DFT results

We ran HSE06 hybrid DFT on Fr₃Hg₂F₉ in P3̄m1 and found that its calculated electronic band gap is 0.47 eV.
We ran r2SCAN meta-GGA on Ti₄Co₅Ga in P4/mmm and found that its calculated electronic band gap is 0.00 eV.
We ran r2SCAN meta-GGA on LaMnGa₄ in Cmcm and found that its calculated electronic band gap is 0.00 eV.
We ran HSE06 hybrid DFT on BaLaAuTe₂S in Cmcm and found that its calculated electronic band gap is 1.44 eV.
When half-Heusler CePdBi is calculated with GW (G0W0@HSE06), the calculated electronic band gap is 0.49 eV.
When MnRuSb₆ in C2/m is calculated with HSE06 hybrid DFT, the calculated electronic band gap is 0.00 eV.
When Na₃Co(NO₂)₆ in R3̄ is calculated with HSE06 hybrid DFT, the calculated electronic band gap is 4.21 eV.
We ran HSE06 hybrid DFT on K₂PbVCl₈ in P2/m and found that its calculated electronic band gap is 1.26 eV.
When RaOsF₆ in R3̄m is calculated with HSE06 hybrid DFT, the calculated electronic band gap is 2.22 eV.
When anti-Ruddlesden-Popper Sr₄P₂O is calculated with GW (G0W0@r2SCAN), the calculated electronic band gap is 2.42 eV.
When orthorhombic Ba₂LaCu₃O₇ is calculated with HSE06 hybrid DFT, the calculated electronic band gap is 0.00 eV.
We ran HSE06 hybrid DFT on KCr₂Te₄ in P2/m and found that its calculated electronic band gap is 0.00 eV.
When Cs₃Sr₂NpO₆ in C2/m is calculated with HSE06 hybrid DFT, the calculated electronic band gap is 2.98 eV.
We ran r2SCAN meta-GGA on LaCoIn₅ in P4/mmm and found that its calculated electronic band gap is 0.00 eV.
When Hf3Ru4Ga in R-3m is calculated with r2SCAN meta-GGA, the calculated electronic band gap is 0.00 eV.
When Cs₁₀Po₄S in I4/m is calculated with r2SCAN+rVV10, the calculated electronic band gap is 1.80 eV.
We ran r2SCAN meta-GGA on La₂CoPdC in P4/mmm and found that its calculated electronic band gap is 0.00 eV.
We ran HSE06 hybrid DFT on LiV₄O₁₀ in P1 and found that its calculated electronic band gap is 2.07 eV.
We ran HSE06 hybrid DFT on C₁₂H₆O₃ in C2/c and found that its calculated electronic band gap is 3.93 eV.
We ran HSE06 hybrid DFT on Gd₂SBr₂ in R3̄m and found that its calculated electronic band gap is 0.00 eV.
We ran HSE06 hybrid DFT on C₆H₂N₂S₂ in P1̄ and found that its calculated electronic band gap is 2.90 eV.
When MnSb₃(PO₄)₆ in P1 is calculated with HSE06 hybrid DFT, the calculated electronic band gap is 3.17 eV.
We ran HSE06 hybrid DFT on AgZn2GaO4 in I-42m and found that its calculated electronic band gap is 1.65 eV.
When MgPdAu in P6₃/mmc is calculated with r2SCAN meta-GGA, the calculated electronic band gap is 0.00 eV.
When Na5NpO4 in C2/m is calculated with HSE06 hybrid DFT, the calculated electronic band gap is 0.56 eV.
We ran HSE06 hybrid DFT on ScPS in P4/nmm and found that its calculated electronic band gap is 0.00 eV.
When C₁₀H₄Br₄N₂ in P1̄ is calculated with HSE06 hybrid DFT, the calculated electronic band gap is 4.52 eV.
We ran r2SCAN meta-GGA on RhSn2 in I4/mcm and found that its calculated electronic band gap is 0.00 eV. Experimentally, it has a band gap of 0 eV (C16, a metal, no gap).
We ran HSE06 hybrid DFT on Sr₂MgP₂ in Cmc2₁ and found that its calculated electronic band gap is 1.97 eV.
When KBiGeTe₃ in P3m1 is calculated with HSE06 hybrid DFT, the calculated electronic band gap is 1.41 eV.
When CsAg₂MnBr₈ in P1̄ is calculated with HSE06 hybrid DFT, the calculated electronic band gap is 0.00 eV.
When Ba2V2Te2O11 in P21/m is calculated with HSE06 hybrid DFT, the calculated electronic band gap is 4.58 eV.